Relaxed structures from a DFT study of the etch step NF3(g) → F (on 1 In) + NF2 (on 1 As) (NF3 breaking its N-F bond) on bare In0.5Ga0.5As(110)

They can include metastable forms, forms that only their symmetry keeps from distorting, and reference structures, such as a clean host or a free molecule. Many lattices were held, and may come from another functional. Learned potentials proposed many of the starting structures, and made any amorphous part.

A slab (30 As, 3 F, 15 Ga, 15 In and 1 N atoms), relaxed in r2SCAN+rVV10 with the first 24 atoms held:
64
Lattice="10.1604 0 0 -0.0606 14.3474 0 0 0 25" pbc="T T F"
As 9.29 2.441 6
As 2.495 7.223 6.001
As 5.863 12.005 6.002
As 2.868 0.101 6.187
As 6.235 4.884 6.186
As 9.6 9.665 6.185
In 0.324 0.246 6.726
In 3.692 5.027 6.726
In 7.057 9.808 6.729
Ga 7.025 2.679 6.833
Ga 0.23 7.46 6.834
Ga 3.598 12.243 6.835
As 5.894 1.146 8.337
In 0.028 3.471 8.277
As 9.26 5.927 8.338
In 3.393 8.253 8.278
As 2.467 10.711 8.339
In 6.761 13.036 8.279
Ga 3.418 1.101 8.382
Ga 6.785 5.884 8.382
Ga -0.008 10.668 8.379
As 2.648 3.445 8.492
As 6.013 8.226 8.495
As 9.381 13.01 8.493
As 5.929 4.767 10.441
As 9.292 9.554 10.439
As 2.499 14.336 10.443
In 6.847 2.307 10.486
As 9.471 2.268 10.533
Ga 3.445 4.685 10.488
In 0.053 7.095 10.485
As 2.678 7.051 10.536
Ga 6.807 9.475 10.488
As 6.044 11.839 10.54
In 3.418 11.877 10.484
Ga 0.012 14.25 10.491
As 2.537 3.518 12.48
As 5.902 8.304 12.479
As 9.274 13.089 12.493
As 6.076 1.018 12.636
Ga 0.07 3.457 12.588
As 9.433 5.796 12.623
Ga 3.438 8.236 12.591
As 2.642 10.58 12.631
Ga 6.81 13.02 12.598
In 3.451 1.062 12.705
In 6.806 5.848 12.701
In 0.016 10.627 12.702
Ga 7.135 2.606 14.137
Ga 0.338 7.366 14.131
Ga 3.692 12.168 14.135
In 7.027 9.826 14.25
In 0.295 0.271 14.264
In 3.664 5.036 14.252
As 9.477 2.624 14.784
As 2.678 7.387 14.79
As 6.036 12.171 14.791
As 6.138 4.654 14.977
As 9.498 9.409 14.966
As 2.71 14.218 14.978
F 9.183 13.771 16.649
N 9.243 12.349 16.746
F 0.284 12.182 17.386
F 8.349 12.112 17.751

A slab (30 As, 3 F, 15 Ga, 15 In and 1 N atoms), relaxed in r2SCAN+rVV10 with the first 24 atoms held:
64
Lattice="10.1604 0 0 -0.0606 14.3474 0 0 0 25" pbc="T T F"
As 9.29 2.441 6
As 2.495 7.223 6.001
As 5.863 12.005 6.002
As 2.868 0.101 6.187
As 6.235 4.884 6.186
As 9.6 9.665 6.185
In 0.324 0.246 6.726
In 3.692 5.027 6.726
In 7.057 9.808 6.729
Ga 7.025 2.679 6.833
Ga 0.23 7.46 6.834
Ga 3.598 12.243 6.835
As 5.894 1.146 8.337
In 0.028 3.471 8.277
As 9.26 5.927 8.338
In 3.393 8.253 8.278
As 2.467 10.711 8.339
In 6.761 13.036 8.279
Ga 3.418 1.101 8.382
Ga 6.785 5.884 8.382
Ga -0.008 10.668 8.379
As 2.648 3.445 8.492
As 6.013 8.226 8.495
As 9.381 13.01 8.493
As 9.283 9.53 10.417
As 2.497 14.337 10.441
In 6.839 2.289 10.507
As 9.465 2.264 10.519
Ga 3.447 4.664 10.502
As 5.936 4.768 10.452
As 2.686 7.041 10.537
In 0.065 7.083 10.477
Ga 6.796 9.499 10.474
In 3.411 11.877 10.498
Ga 0.013 14.258 10.481
As 6.037 11.852 10.554
As 2.525 3.49 12.483
As 5.908 8.292 12.472
In 0.049 10.775 12.548
As 9.289 13.192 12.488
Ga 0.057 3.356 12.62
As 9.441 5.732 12.589
Ga 3.428 8.238 12.583
Ga 6.839 13.05 12.601
In 3.394 1.017 12.75
As 6.042 1.025 12.66
In 6.806 5.815 12.74
As 2.658 10.595 12.671
Ga 0.497 7.127 14.109
Ga 7.165 2.565 14.181
Ga 3.653 12.232 14.204
In 3.695 4.963 14.259
In 6.735 9.95 14.271
As 9.287 9.168 14.529
In 0.118 0.059 14.633
As 9.49 2.582 14.814
As 2.756 7.349 14.825
As 6.021 12.313 14.861
As 6.155 4.626 15.009
As 2.665 14.248 15.024
F 1.096 10.593 15.792
F 9.174 13.184 15.834
N 9.99 10.065 16.156
F 0.211 8.98 16.981

A slab (30 As, 3 F, 15 Ga, 15 In and 1 N atoms), relaxed in r2SCAN+rVV10 with the first 24 atoms held:
64
Lattice="10.1604 0 0 -0.0606 14.3474 0 0 0 25" pbc="T T F"
As 9.29 2.441 6
As 2.495 7.223 6.001
As 5.863 12.005 6.002
As 2.868 0.101 6.187
As 6.235 4.884 6.186
As 9.6 9.665 6.185
In 0.324 0.246 6.726
In 3.692 5.027 6.726
In 7.057 9.808 6.729
Ga 7.025 2.679 6.833
Ga 0.23 7.46 6.834
Ga 3.598 12.243 6.835
As 5.894 1.146 8.337
In 0.028 3.471 8.277
As 9.26 5.927 8.338
In 3.393 8.253 8.278
As 2.467 10.711 8.339
In 6.761 13.036 8.279
Ga 3.418 1.101 8.382
Ga 6.785 5.884 8.382
Ga -0.008 10.668 8.379
As 2.648 3.445 8.492
As 6.013 8.226 8.495
As 9.381 13.01 8.493
As 5.929 4.765 10.44
As 9.297 9.554 10.439
As 2.502 14.331 10.442
In 6.847 2.305 10.488
As 9.472 2.268 10.535
Ga 3.444 4.686 10.486
In 0.053 7.094 10.487
As 2.68 7.054 10.538
Ga 6.812 9.473 10.488
As 6.045 11.837 10.538
In 3.419 11.871 10.489
Ga 0.015 14.251 10.492
As 2.535 3.515 12.478
As 5.907 8.303 12.483
As 9.273 13.084 12.487
As 6.079 1.017 12.641
Ga 0.068 3.452 12.592
As 9.437 5.796 12.627
Ga 3.442 8.236 12.599
As 2.65 10.581 12.64
Ga 6.809 13.019 12.595
In 3.453 1.061 12.702
In 6.811 5.844 12.698
In 0.023 10.627 12.703
Ga 0.335 7.373 14.132
Ga 3.704 12.167 14.147
Ga 7.136 2.599 14.152
In 3.669 5.033 14.245
In 0.299 0.253 14.266
In 7.044 9.82 14.252
As 9.482 2.612 14.786
As 2.677 7.379 14.792
As 6.048 12.165 14.79
As 6.14 4.652 14.976
As 9.513 9.424 14.978
As 2.719 14.219 14.979
N 9.289 13.684 16.751
F 9.13 12.341 16.995
F 8.079 14.206 17.142
F -0.038 14.075 17.776

A slab (30 As, 3 F, 15 Ga, 15 In and 1 N atoms), relaxed in r2SCAN+rVV10 with the first 24 atoms held:
64
Lattice="10.1604 0 0 -0.0606 14.3474 0 0 0 25" pbc="T T F"
As 9.29 2.441 6
As 2.495 7.223 6.001
As 5.863 12.005 6.002
As 2.868 0.101 6.187
As 6.235 4.884 6.186
As 9.6 9.665 6.185
In 0.324 0.246 6.726
In 3.692 5.027 6.726
In 7.057 9.808 6.729
Ga 7.025 2.679 6.833
Ga 0.23 7.46 6.834
Ga 3.598 12.243 6.835
As 5.894 1.146 8.337
In 0.028 3.471 8.277
As 9.26 5.927 8.338
In 3.393 8.253 8.278
As 2.467 10.711 8.339
In 6.761 13.036 8.279
Ga 3.418 1.101 8.382
Ga 6.785 5.884 8.382
Ga -0.008 10.668 8.379
As 2.648 3.445 8.492
As 6.013 8.226 8.495
As 9.381 13.01 8.493
As 5.928 4.764 10.439
As 9.296 9.554 10.44
As 2.501 14.333 10.442
In 6.848 2.303 10.489
As 9.473 2.27 10.535
Ga 3.444 4.685 10.489
In 0.053 7.093 10.485
As 2.679 7.052 10.537
Ga 6.811 9.474 10.49
As 6.046 11.838 10.54
In 3.42 11.872 10.489
Ga 0.015 14.252 10.49
As 2.532 3.516 12.479
As 5.901 8.303 12.482
As 9.274 13.09 12.488
As 6.076 1.019 12.641
Ga 0.064 3.455 12.594
As 9.433 5.796 12.624
Ga 3.434 8.235 12.598
As 2.645 10.581 12.638
Ga 6.811 13.023 12.597
In 3.449 1.06 12.704
In 6.807 5.846 12.698
In 0.019 10.632 12.701
Ga 7.134 2.605 14.149
Ga 0.332 7.371 14.13
Ga 3.699 12.169 14.144
In 3.664 5.033 14.247
In 0.298 0.263 14.265
In 7.038 9.818 14.251
As 9.478 2.616 14.792
As 2.672 7.38 14.791
As 6.043 12.165 14.788
As 6.136 4.656 14.977
As 9.51 9.42 14.972
As 2.714 14.218 14.981
F 9.033 13.752 16.562
N 8.973 12.379 16.94
F 0.025 12.227 17.566
F 8.108 12.439 17.998

A slab (30 As, 3 F, 15 Ga, 15 In and 1 N atoms), relaxed in r2SCAN+rVV10 with the first 24 atoms held:
64
Lattice="10.1604 0 0 -0.0606 14.3474 0 0 0 25" pbc="T T F"
As 9.29 2.441 6
As 2.495 7.223 6.001
As 5.863 12.005 6.002
As 2.868 0.101 6.187
As 6.235 4.884 6.186
As 9.6 9.665 6.185
In 0.324 0.246 6.726
In 3.692 5.027 6.726
In 7.057 9.808 6.729
Ga 7.025 2.679 6.833
Ga 0.23 7.46 6.834
Ga 3.598 12.243 6.835
As 5.894 1.146 8.337
In 0.028 3.471 8.277
As 9.26 5.927 8.338
In 3.393 8.253 8.278
As 2.467 10.711 8.339
In 6.761 13.036 8.279
Ga 3.418 1.101 8.382
Ga 6.785 5.884 8.382
Ga -0.008 10.668 8.379
As 2.648 3.445 8.492
As 6.013 8.226 8.495
As 9.381 13.01 8.493
As 5.931 4.767 10.442
As 9.296 9.553 10.438
As 2.501 14.335 10.443
In 6.847 2.307 10.487
As 9.473 2.272 10.534
Ga 3.447 4.686 10.488
In 0.053 7.094 10.486
As 2.68 7.052 10.536
Ga 6.812 9.469 10.49
As 6.047 11.834 10.537
In 3.421 11.875 10.485
Ga 0.014 14.253 10.489
As 2.543 3.52 12.482
As 5.909 8.3 12.485
As 9.275 13.09 12.486
As 6.079 1.012 12.636
Ga 0.078 3.458 12.586
As 9.442 5.801 12.631
Ga 3.443 8.233 12.594
As 2.645 10.577 12.629
Ga 6.811 13.015 12.592
In 3.452 1.063 12.703
In 6.815 5.842 12.705
In 0.019 10.632 12.697
Ga 7.144 2.595 14.136
Ga 0.339 7.384 14.135
Ga 3.695 12.161 14.133
In 0.306 0.256 14.261
In 3.675 5.039 14.252
In 7.042 9.821 14.253
As 9.489 2.615 14.778
As 2.682 7.387 14.792
As 6.038 12.163 14.782
As 6.147 4.641 14.98
As 9.514 9.437 14.977
As 2.719 14.213 14.978
F 9.003 13.483 16.504
N 7.996 14.302 17.078
F 8.807 0.755 17.909
F 7.423 13.433 17.966
